Simulation summary

Calculations on Mo(Hf) in m-hafnium(IV) oxide (N↑ − N↓ equivalent to 0 μB at q = +2 and 1 μB at q = +1) with HISS yield a mass-weighted lattice relaxation ΔQ between the +2 and +1 charge states of 1.81 amu^½ Å and a max. atomic displacement, +2/+1 of 0.14 Å.
With DFT-HSE06, we obtain for P(O) in corundum (aluminum(III) oxide) (overall spin moment 0 μB when the defect charge is +3, 1 μB when it is +2, metastable arrangement when it is +2) (remark: it has rearranged away from the named sites; one charge is never the lowest (negative U)) a mass-weighted lattice relaxation ΔQ between the +3 and +2 charge states of 4.02 amu^½ Å and a max. atomic displacement, +3/+2 of 0.59 Å.
Calculations on H interstitial near the nitrided SiO2/4H-SiC interface on the polar (0001) and (000-1) faces (depth 3.5 Å in a-SiO2 from interface 1, Si-face 4H-SiC(0001)/nitrided SiO2, binds to 1 O in charge state +1 and to 1 Si in charge state -1) with DFT-HSE06 (remark: one site in one model; a metastable level; its depth differs with its charge; this method missed its lab check; includes rebonding) yield a 1D configuration coordinate offset ΔQ, charge states +1/0 of 3.2 amu^½ Å.
With DFT-r2SCAN, we obtain for Mo(C) in cubic carbon (Fd-3m, no. 227) (N↑ − N↓ equivalent to 0 μB at q = +2 and 1 μB at q = +1) (remark: one charge would lose its carrier to a band) a mass-weighted lattice relaxation ΔQ between the +2 and +1 charge states of 5.49 amu^½ Å and a max. atomic displacement, +2/+1 of 0.53 Å.
Calculations on Sb on Si's site in alpha-quartz SiO2 (P3221) (net spin 1 μB at charge 0 and 0 μB at charge -1, in a metastable form at charge 0) with DD-r2SCAN yield a mass-weighted lattice relaxation ΔQ between the 0 and -1 charge states of 4.06 amu^½ Å and a max. atomic displacement, 0/-1 of 0.26 Å.
With DD-r2SCAN, we obtain for Mn on La's site in hexagonal La2O3 (P-3m1) (net spin 3 μB at charge +1 and 4 μB at charge 0, in a metastable form at charge 0) (remark: one charge is never the lowest (negative U)) a mass-weighted lattice relaxation ΔQ between the +1 and 0 charge states of 2.92 amu^½ Å and a max. atomic displacement, +1/0 of 0.26 Å.
Calculations on Se(Si) in zinc-blende SiGe (ordered alloy, total magnetic moment 1 μB for q = +1 and 0 μB for q = 0) with HISS yield a mass-weighted lattice relaxation ΔQ between the +1 and 0 charge states of 0.52 amu^½ Å and a max. atomic displacement, +1/0 of 0.01 Å.
With HISS, we obtain for C(i) in beta-trisilicon tetranitride (P63/m, no. 176) (overall spin moment 1 μB when the defect charge is -3, 0 μB when it is -4, metastable arrangement when it is -3) (remark: one charge is never the lowest (negative U); the same atoms are lower as another defect; an unsure charge correction) a mass-weighted lattice relaxation ΔQ between the -3 and -4 charge states of 1.61 amu^½ Å and a max. atomic displacement, -3/-4 of 0.24 Å.
Calculations on V(Ge)-F(i) in germanium (N↑ − N↓ equivalent to 2 μB at q = -1 and 1 μB at q = -2) with DFT-r2SCAN (remark: the spin is unsure) yield a mass-weighted lattice relaxation ΔQ between the -1 and -2 charge states of 4.04 amu^½ Å and a max. atomic displacement, -1/-2 of 0.49 Å.
Calculations on extra O atom at an interstitial site near the amorphous Al2O3/amorphous InGaZn4O7 interface (on the a-Al2O3 side, 5.4 Å from interface 2, bonds: 1 O at charge +2, 4 Al at charge -2) with DFT-HSE06 (remark: one site in one model; the glass itself may hold the carrier; the defect moves or rebonds away from this site; this method missed its lab check; includes rebonding) yield a 1D configuration coordinate offset ΔQ, charge states +2/0 of 18.7 amu^½ Å.
Calculations on V(Ga) in gallium monoarsenide (N↑ − N↓ equivalent to 3 μB at q = 0 and 2 μB at q = -1) with HISS (remark: the spin is unsure) yield a mass-weighted lattice relaxation ΔQ between the 0 and -1 charge states of 4.66 amu^½ Å and a max. atomic displacement, 0/-1 of 0.30 Å.
With DFT-HSE06, we obtain for Be(i) in elemental silicon (overall spin moment 1 μB when the defect charge is +1, 0 μB when it is 0, metastable arrangement when it is 0) a mass-weighted lattice relaxation ΔQ between the +1 and 0 charge states of 0.79 amu^½ Å and a max. atomic displacement, +1/0 of 0.04 Å.
Calculations on interstitial H near the interface of HfO2/SiO2 on Si0.5Ge0.5(001) strained to Si (3.0 Å into the amorphous SiO2 from interface 2, the first interface of SiO2 with HfO2, bonded to 1 O at charge +1, bonded to 1 Si at charge -1) with DFT-HSE06 (remark: one site in one model; one charge is only metastable; a lower state of another sort isn't counted; this method missed its lab check; includes rebonding) yield a 1D configuration coordinate offset ΔQ, charge states +1/-1 of 18.2 amu^½ Å.
With DFT-HSE06, we obtain for oxygen vacancy near the interface of silicon (001) with SiO2 (0.2 Å on the Si side of interface 2, site bonded to 2 Si atoms) (remark: one site in one model; one charge is only metastable; this method missed its lab check; includes rebonding) a 1D configuration coordinate offset ΔQ, charge states +2/0 of 9.2 amu^½ Å.
Calculations on Ag(i) in gallium mononitride (N↑ − N↓ equivalent to 1 μB at q = +2 and 0 μB at q = +1) with HISS yield a mass-weighted lattice relaxation ΔQ between the +2 and +1 charge states of 2.06 amu^½ Å and a max. atomic displacement, +2/+1 of 0.13 Å.
Calculations on C(N) in aluminium nitride (overall spin moment 0 μB when the defect charge is +5, 1 μB when it is +4, metastable arrangement when it is +4) with HISS (remark: it has rearranged away from the named sites; an unsure charge correction) yield a mass-weighted lattice relaxation ΔQ between the +5 and +4 charge states of 2.45 amu^½ Å and a max. atomic displacement, +5/+4 of 0.30 Å.